Simulation summary

[SevenNet-l3i5 (machine-learned potential)] ZrTiSi2 in Pmn21 (remark: without LO-TO splitting): highest zone-center phonon frequency = 412 cm-1